barium strontium bismuth chloride BaSrBiCl (Cm, no. 8) by LAK → hole mass (harmonic mean over directions) 0.485 m_e
magnesium silver gallium selenide Mg2AgGaSe4 (I-42m, no. 121) by LDA → hole mass (harmonic mean over directions) 0.391 m_e, median energy of the optical transitions 5.169 eV
Ba4SeTe3 (Im-3m, no. 229) by LDA → hole mass (harmonic mean over directions) 0.209 m_e
half-Heusler TiIrAs (F-43m) by r2SCAN → hole mass (harmonic mean over directions) 0.399 m_e
GeSb2Se6Si (R3, no. 146) by r2SCAN+D3(BJ) → hole mass (harmonic mean over directions) 0.572 m_e, shear modulus (Hill average) 15.34 GPa, Young's modulus (Hill average) 39.04 GPa, energy of mixing from SiSbSe3 and GeSbSe3 in the R-3 structure -1.647 meV/atom, Poisson's ratio (Hill average) 0.273
AlAuBr3Cl (P1, no. 1) by TASK → hole mass (harmonic mean over directions) 1.241 m_e
LiBa2CuP2 (P-6m2) by r2SCAN+D3(BJ) → hole mass (harmonic mean over directions) 0.228 m_e
CrSeI (P21/m) by HSE06 → hole mass (harmonic mean over directions) 0.666 m_e, largest spin moment on one atom 3.198 μB
magnesium manganese tin bromide Mg3MnSn2Br18 (P-1, no. 2) by PBEsol (remark: doubtful: it relaxed to a cell whose proportions differ from the given one's by over 8%) → hole mass (harmonic mean over directions) 0.605 m_e, largest spin moment on one atom 2.843 μB, energy of mixing from MgSnBr6 and MgMnBr6 in the R-3 structure 4.221 meV/atom
C4Ge3Si (Amm2, no. 38) by N12 → hole mass (harmonic mean over directions) 1.367 m_e, shear modulus (Hill average) 135.8 GPa, Young's modulus (Hill average) 328.2 GPa, energy of mixing from SiC and GeC in the P42/mnm structure 11.55 meV/atom, Poisson's ratio (Hill average) 0.208, Vickers hardness (empirical estimate) 20.51 GPa
FeWO4Cl (P4/nmm), sheet, 2 layers by rVV10 (remark: not the ground state) → hole mass (harmonic mean over directions) 2.708 m_e, largest spin moment on one atom 3.794 μB
SnGe3Se8 (C2) by GLLB-SC → hole mass (harmonic mean over directions) 0.606 m_e
CaGeO7SiZr (P1, no. 1) by TASK (remark: doubtful) → hole mass (harmonic mean over directions) 3.337 m_e
gallium tin iodide Ga2SnI6 (R3, no. 146), 2D sheet, 2 ML by rVV10 → hole mass (harmonic mean over directions) 2.447 m_e
yttrium silver selenide YAgSe2 (P-3m1, no. 164) by r2SCAN+SOC → hole mass (harmonic mean over directions) 0.345 m_e
O9SiSn2Zn3 (C2, no. 5) by PBEsol+D3 (remark: doubtful) → hole mass (harmonic mean over directions) 1.859 m_e
InAl3As2Sb2 (R3m) by r2SCAN → hole mass (harmonic mean over directions) 0.199 m_e
cesium lanthanum telluride CsLaTe2 (R-3m, no. 166) by r2SCAN → hole mass (harmonic mean over directions) 0.538 m_e
Mo3S2Se4 (Cm, no. 8) by r2SCAN → hole mass (harmonic mean over directions) 0.839 m_e
rhodium tin telluride RhSnTe (P21/c, no. 14) by r2SCAN (remark: doubtful: the gap is so narrow that the bands may be inverted) → hole mass (harmonic mean over directions) 0.253 m_e
Zn2Ga2N2SO (Pm) by HSE06 → hole mass (harmonic mean over directions) 0.488 m_e, energy of mixing from ZnGaNO and ZnGaNS in the Pmc21 structure 73.72 meV/atom
MoSSe (Pnnm, no. 58), 2D sheet, 2 ML by rVV10 → hole mass (harmonic mean over directions) 1.194 m_e
K2SCl4Br2 (I4/m) by MS1 → hole mass (harmonic mean over directions) 1.542 m_e
Sr4SeTe3 (Cmmm) by AM05 → hole mass (harmonic mean over directions) 0.348 m_e, shear modulus (Hill average) 23.17 GPa, Young's modulus (Hill average) 57.52 GPa, highest zone-centre vibration of the computed cell 162.7 cm⁻¹, Poisson's ratio (Hill average) 0.241, longitudinal speed of sound in a polycrystal 3.759 km/s